Simulation summary

ScTaAlAs [Pm] / PBEsol / cell volume per atom 17.1 Å3/atom
Ag2 Cu2 Ni1 Pd1 Sn2 [Pm], 2 + 2 superlattice / PBE / cell volume per atom 16.6 Å3/atom
ordered TiZrSi0.5Ge0.5 [Amm2], 1 + 1 superlattice / r²SCAN / cell volume per atom 18.1 Å3/atom
Be1 Br1 Cl1 [Pccm], 2 + 2 superlattice / LDA / cell volume per atom 22.2 Å3/atom
ordered In0.25Al0.75P [Amm2] / GFN1-xTB (tight binding) / cell volume per atom 22.7 Å3/atom
ordered Li3OBr0.5Cl0.5 [P4/mmm], 1 + 1 superlattice / r²SCAN / cell volume per atom 11.8 Å3/atom
YBiSc2O6 [P-6m2], 2 + 2 superlattice / PBE / cell volume per atom 14.4 Å3/atom
Al1 B1 Ga2 P4 [Pm] / PET-OMAD-S (machine-learned potential) / cell volume per atom 17.8 Å3/atom
ordered KCl0.5I0.25Br0.25 [P2/c], 2 + 2 superlattice / LDA / cell volume per atom 32.0 Å3/atom
ordered GaAs0.5P0.5 [P2/m], 1 + 1 superlattice / GFN1-xTB (tight binding) / cell volume per atom 24.4 Å3/atom
K1 La1 O6 Ru2 [P4/mmm] / PBEsol / cell volume per atom 11.9 Å3/atom
Bi1 Cl2 O2 Y1 [P4mm], 1 + 1 superlattice / LDA / cell volume per atom 16.7 Å3/atom
Co1 Mn1 Y1 [Imma] / PBEsol / cell volume per atom 15.2 Å3/atom
Ag1 Au1 Cu1 In1 [Pmm2], 2 + 2 superlattice / PBE / cell volume per atom 17.6 Å3/atom
PdRuNi2Ge2Si2 [Pm], 2 + 2 superlattice / MACE-MPA-0 (machine-learned potential) / cell volume per atom 13.9 Å3/atom
LiSbS2 [P4/mmm] / r²SCAN / cell volume per atom 19.8 Å3/atom